First-principles data

HSE06 hybrid DFT gives Ni2(dobdc) (C8H2Ni2O6) a calculated least direct gap of 2.88 eV.
r²SCAN+rVV10 predicts that SrZnSbBr [R-3m] has a mean Bader basin volume (Sr) of 19.9 Å³, a mean Bader basin volume (Zn) of 18.0 Å³, a mean Bader basin volume (Sb) of 39.3 Å³ and a mean Bader basin volume (Br) of 42.5 Å³.
r2SCAN meta-GGA predicts that wurtzite beryllium telluride [P6_3mc] has a mean Bader charge (Be) of 1.55 e and a mean Bader charge (Te) of -1.55 e.
r2SCAN meta-GGA predicts that CdRu2O6 [P-31m] has a hole mass (in the ab plane) of 1.7 m_e and a hole mass (along c) of 7.8 m_e.
r2SCAN meta-GGA predicts that RaSr2In6O12 [P-6] has a field gradient Vzz (Ra) of 67.8 ×10²¹ V/m² and a field gradient's asymmetry (Ra) of 0.00.
r2SCAN meta-GGA predicts that Sc3NiCu2 [Cmmm] has a field gradient Vzz (Ni) of -0.84 ×10²¹ V/m², a field gradient's asymmetry (Ni) of 0.55, a quadrupole coupling size (Ni) of 3.30 MHz, a highest NQR line (Ni) of 1.73 MHz, a field gradient Vzz (Cu) of 0.18 ×10²¹ V/m² and a field gradient's asymmetry (Cu) of 0.68.
r2SCAN meta-GGA predicts that Sr2BiScO6 [Fm-3m] has a formation energy of -2.6 eV/atom.
r2SCAN meta-GGA gives ScZnAl2 [P4/mmm] a volume of 17 Å³/atom.
r2SCAN meta-GGA predicts that Ca3Cu4 [Cmcm] has an electrons per atom (filled shells, Cu 3d) of 9.8 and a band centre from the Fermi level (filled shells, Cu 3d) of -3.04 eV.
r2SCAN meta-GGA gives Ti8C4O3N [R-3m] a mean Bader basin volume (Ti) of 8.0 Å³, a mean Bader basin volume (C) of 12.2 Å³, a mean Bader basin volume (O) of 11.2 Å³ and a mean Bader basin volume (N) of 12.1 Å³.
r²SCAN+rVV10 gives C14H26Cl4Hg2N2O4P2S2 [P-1] an electron mass (at 8° from [1−10]) of 1.1 m_e, an electron mass (at 8° from [110]) of 1.9 m_e and an electron mass (normal to the ab plane) of 23 m_e.
r²SCAN+rVV10 predicts that CsMg4SbP2 [P4/mmm] has an electron effective mass of 0.36 m_e.
r2SCAN meta-GGA predicts that Sc6As2PTe3 [C2/m] has a unscreened plasma energy of free electrons of 2.98 eV, a least unscreened plasma energy over polarisations of 1.95 eV, a lowest plasmon of 17.08 eV, a sunlight absorbed by an opaque piece of 61 %, a daylight through a 10 nm film of 45 % and a width of hyperbolic range of 0.38 eV.
r2SCAN meta-GGA gives Ca8CuSn2 [C2/m] an electrons per atom (filled shells, Cu 3d) of 9.9, a band centre from the Fermi level (filled shells, Cu 3d) of -2.81 eV, an electrons per atom (filled shells, Sn 5s) of 1.7, a band centre from the Fermi level (filled shells, Sn 5s) of -7.44 eV, an electrons per atom (filled shells, Sn 5p) of 4.5 and a band centre from the Fermi level (filled shells, Sn 5p) of -1.99 eV.
r2SCAN meta-GGA gives YPtSn [P-62m] a colour CIELAB (L*) of 75, a colour CIELAB (a*) of 1, a colour CIELAB (b*) of 5 and a colour CIELAB (C*) of 5.
HSE06 hybrid DFT predicts that Rb2KTaSe4 [I-42m] has a calculated least direct gap of 2.88 eV, a calculated band gap with spin-orbit coupling of 2.80 eV and a calculated least direct gap with spin-orbit coupling of 2.80 eV.
r2SCAN meta-GGA predicts that Rb4RhO5 [I4] has an electron mass (in the ab plane) of 20 m_e.
r²SCAN+rVV10 predicts that Sr2ZrSe4 [Pbam] has a shear modulus of 26.4 GPa, a Young's modulus of 67.3 GPa, a Poisson ratio of 0.28, a density of 4.91 g/cm³, a hydrostatic bulk modulus of 49.6 GPa and a universal anisotropy index of 0.36.
r²SCAN+rVV10 predicts that Cs3I2Cl [P-3m1] has an electron density of states mass of 0.37 m_e, an effective density of conduction states at 300 K of 5.7e+18 per cm³, a distance to the next conduction band of 1.14 eV, a hole mass of 4.9 m_e, a hole density of states mass of 6.7 m_e and an effective density of valence states at 300 K of 4.4e+20 per cm³.
r²SCAN+rVV10 predicts that Ag2MgGaTe4 [I-4] has a states at Fermi level with spin-orbit coupling of 0.62 per eV per atom.
r2SCAN meta-GGA predicts that Sc2AuSi2 [P4/mbm] has an elastic constant (C11) of 191 GPa, an elastic constant (C12) of 78.5 GPa, an elastic constant (C13) of 82.7 GPa, an elastic constant (C33) of 188 GPa, an elastic constant (C44) of 91.0 GPa and an elastic constant (C66) of 71.7 GPa.
r2SCAN meta-GGA predicts that Y2CoZn3 [Cm] has a calculated band gap of 0.0 eV.
r2SCAN meta-GGA gives La2Cu3InGa4 [P-4m2] a bulk modulus of 88 GPa.
r2SCAN meta-GGA gives YZrMn4Ge4 [P4/mmm] a nearest neighbours (Ge–Ge) of 2.42 Å, a nearest neighbours (Mn–Ge) of 2.48 Å, a nearest neighbours (Zr–Ge) of 3.05 Å and a nearest neighbours (Y–Ge) of 3.08 Å.
r2SCAN meta-GGA predicts that YHf2NiCu2Al3 [Amm2] has a bulk modulus of 124 GPa.
r2SCAN meta-GGA predicts that Ca3Pt4Ga4 [I-43m] has a states at Fermi level with spin-orbit coupling of 0.28 per eV per atom.
r2SCAN meta-GGA gives La2Ga3Al3 [P-6m2] an interband ε2 (0.5 eV) of 32, an interband ε2 (0.75 eV) of 35, an interband ε2 (1 eV) of 37, an interband ε2 (1.25 eV) of 39, an interband ε2 (1.5 eV) of 40 and an interband ε2 (2 eV) of 29.
r²SCAN+U gives CaMnTi8(PO4)12 [R-3] a quadrupole coupling size (Mn) of 38.0 MHz and a highest NQR line (Mn) of 11.4 MHz.
r2SCAN meta-GGA predicts that Sc3Zr8 [C2/m] has an absorption of a small sphere in water (400 to 700 nm) of 17 μm²/μm³ and an absorption of a small sphere in water (700 to 1350 nm) of 4.7 μm²/μm³.
r²SCAN+rVV10 shifted to the HSE06 gap predicts that CsLiS [P4/nmm] has a refractive index at 589 nm (across c) of 2.06 and a refractive index at 589 nm (along c) of 2.05.
r2SCAN meta-GGA predicts that Au6In [R-3] has a colour CIELAB (L*) of 86, a colour CIELAB (a*) of 5, a colour CIELAB (b*) of 15 and a colour CIELAB (C*) of 16.
r2SCAN meta-GGA predicts that SrMg5Sn3 [Cmcm] has a states at the Fermi level per eV per atom of its element (Sr 4d) of 0.055, a states at the Fermi level per eV per atom of its element (Sn 5s) of 0.003 and a states at the Fermi level per eV per atom of its element (Sn 5p) of 0.15.